{"formula": "low-density amorphous structure of InGaZnO₄ at 5.24 grams per cubic centimetre", "case": "O atom (of a hydroxyl; neighbours Zn at 1.97 Å (which has 4 O), Zn at 2.17 Å (4 O), In at 2.20 Å (5 O); H at 0.970 Å; 0.97 Å from the defect) at interstitial H (charge +1; as a hydroxyl; nearest metals Zn at 2.4 Å, In at 2.6 Å, Zn at 2.6 Å, Zn at 2.8 Å and In at 2.9 Å)", "xc": "HSE06 ΔSCF on r2SCAN geometries", "remark": "a learned potential made the glass; without the cell's charged background, about 0.2 eV higher per unit of positive charge", "core-level O 1s binding-energy shift (relative to its element's mean in the defect-free film) [eV]": 2.23}